Relaxed structures from a DFT study of Ga on Sn's site in free-standing monolayer SnSe (puckered)

They can include metastable forms and reference structures, such as a clean host or a free molecule. Learned potentials proposed many of the starting structures, and made any amorphous part.

A slab (GaSe50Sn49, charge -1), relaxed in rev-vdW-DF2:
100
Lattice="21.3365 0 0 0 21.9672 0 0 0 19" pbc="T T F"
Sn 0.029 0.113 8.142
Sn 4.24 0.111 8.137
Sn 8.524 0.068 8.089
Sn 12.802 0.08 8.092
Sn 17.08 0.071 8.091
Se 2.135 2.49 8.1
Sn 0.061 4.402 8.109
Sn 4.208 4.402 8.11
Sn 8.511 4.465 8.107
Sn 12.802 4.477 8.098
Sn 17.091 4.465 8.108
Sn 0.001 8.841 8.101
Sn 4.264 8.844 8.104
Sn 8.522 8.861 8.095
Sn 12.802 8.864 8.089
Sn 17.083 8.862 8.095
Sn 0.003 13.264 8.095
Sn 4.264 13.261 8.095
Sn 8.538 13.258 8.081
Sn 12.803 13.279 8.083
Sn 17.066 13.259 8.08
Sn 12.802 17.635 8.069
Sn 0.002 17.671 8.097
Sn 4.267 17.671 8.097
Sn 8.52 17.672 8.089
Sn 17.085 17.674 8.09
Se 6.397 2.519 8.218
Se 10.665 2.546 8.193
Se 14.939 2.545 8.194
Se 19.207 2.519 8.211
Se 2.132 6.91 8.214
Se 6.4 6.933 8.198
Se 10.668 6.928 8.195
Se 14.937 6.929 8.194
Se 19.202 6.93 8.197
Se 2.132 11.328 8.195
Se 6.393 11.321 8.189
Se 10.663 11.327 8.181
Se 14.943 11.328 8.181
Se 19.21 11.325 8.189
Se 2.133 15.725 8.188
Se 6.388 15.724 8.183
Se 10.668 15.707 8.165
Se 14.937 15.71 8.164
Se 19.216 15.727 8.184
Se 2.135 20.115 8.208
Se 6.413 20.101 8.173
Se 10.675 20.111 8.181
Se 14.93 20.111 8.181
Se 19.193 20.101 8.168
Se 4.31 0.282 10.837
Se 8.546 0.329 10.803
Se 12.8 0.348 10.799
Se 17.056 0.325 10.805
Se 21.296 0.283 10.843
Se 0.002 4.711 10.826
Se 4.265 4.717 10.827
Se 8.534 4.735 10.813
Se 12.803 4.738 10.809
Se 17.07 4.734 10.814
Se -0.001 9.131 10.809
Se 4.266 9.13 10.812
Se 8.541 9.14 10.802
Se 12.802 9.138 10.794
Se 17.064 9.139 10.803
Se 0.001 13.534 10.804
Se 4.266 13.533 10.804
Se 8.525 13.528 10.788
Se 12.803 13.529 10.786
Se 17.078 13.53 10.788
Se 0.006 17.924 10.807
Se 4.26 17.925 10.806
Se 8.545 17.903 10.789
Se 12.8 17.897 10.78
Se 17.059 17.907 10.79
Sn 6.367 2.226 10.931
Sn 19.233 2.227 10.925
Ga 2.134 2.293 10.905
Sn 10.665 2.277 10.903
Sn 14.935 2.275 10.904
Sn 2.132 6.622 10.93
Sn 6.363 6.642 10.912
Sn 19.243 6.637 10.911
Sn 10.654 6.669 10.906
Sn 14.949 6.67 10.905
Sn 2.133 11.06 10.905
Sn 6.404 11.062 10.901
Sn 10.672 11.079 10.893
Sn 14.932 11.078 10.893
Sn 19.2 11.062 10.9
Sn 2.134 15.471 10.899
Sn 6.405 15.475 10.894
Sn 10.658 15.479 10.882
Sn 14.946 15.481 10.88
Sn 19.199 15.474 10.894
Sn 10.653 19.828 10.892
Sn 14.947 19.828 10.892
Sn 2.132 19.87 10.919
Sn 6.348 19.922 10.897
Sn 19.252 19.919 10.891
